Simulation summary

CaAlSiN3 (calcium aluminum silicon nitride) in P21, (100) facet, thickness t = 4.9 Å by N12-SX => electron affinity (EA) 1.03 eV
V2CdBr6, neutral Br vacancy (next to 3 V) in a sheet, 27-atom cell by HISS (remark: not the ground state) => electron affinity (EA) 3.17 eV
Ga4P3Sb (010) in Cm, thickness t = 5.9 Å by HISS+SOC => electron affinity (EA) 4.75 eV
MgCdSSe in Cm, (010) surface, 4.2 Å film by HISS => electron affinity (EA) 3.16 eV
LaTaO4 (lanthanum orthotantalate) in I41/a, (001) facet, thickness t = 11.5 Å by HSE06 => electron affinity (EA) 2.06 eV
ZnMg2S2Se (110) in Cmc21, thickness t = 12.0 Å by PBEsol => electron affinity (EA) 3.53 eV
ZnSrCl4 (001) in I41/a, thickness t = 10.7 Å by r²SCAN => electron affinity (EA) 2.67 eV
GaScY (100) in Pnma, thickness t = 7.6 Å by r²SCAN => electron affinity (EA) 3.83 eV
W3S4Te2 in Cm, nanosheet, 1 layer thick by HLE16 (remark: doubtful) => electron affinity (EA) 4.37 eV
GaSF in P3m1, sheet, 1 layer by r²SCAN (remark: doubtful) => electron affinity (EA) 3.24 eV
Na4UO5 in I4/m, (001) surface, 9.2 Å film by r²SCAN => electron affinity (EA) 2.12 eV
CdK2O2 (010) in Pbcn, thickness t = 9.2 Å by PBEsol => electron affinity (EA) 2.20 eV
Zn3HgSe4 (11-20) in P3m1, thickness t = 8.1 Å by PBEsol => electron affinity (EA) 4.14 eV
Pb4SSe2Te (001) in C2/m, thickness t = 14.2 Å by PBEsol => electron affinity (EA) 4.30 eV
Zn2BeSeTe2 (11-20) in P3m1, thickness t = 10.2 Å by HSE06 => electron affinity (EA) 3.18 eV
MgLu2TiO6 in R-3, (11-20) surface, 10.9 Å film by r²SCAN => electron affinity (EA) 2.69 eV
Cd5SSeTe3 (010) in Cm, thickness t = 6.7 Å by r²SCAN => electron affinity (EA) 3.76 eV
Cu2TlCsCl4 (010) in I222, thickness t = 11.9 Å by PBEsol => electron affinity (EA) 2.54 eV
AlY4Cl5 (010) in C2/m, thickness t = 3.7 Å by AM05 => electron affinity (EA) 2.54 eV
Rb2H2Te (010) in C2/c, thickness t = 8.9 Å by HSE06 => electron affinity (EA) 1.16 eV
CuBSSe (010) in Cc, thickness t = 7.2 Å by PBEsol+D3(BJ) => electron affinity (EA) 3.93 eV
Mo2SSeTe2, neutral Te vacancy (site 2 of 2) in a sheet, 36-atom cell by N12-SX (remark: doubtful) => electron affinity (EA) 3.95 eV
Sc2S2BrI, nanosheet by HSE06 (remark: doubtful) => electron affinity (EA) 4.01 eV
monoclinic Y2O3 in C2/m, (001) surface, 5.6 Å film by r²SCAN => electron affinity (EA) 1.47 eV; vs measured: Y2O3 (Ia-3): electron affinity = 1.84 eV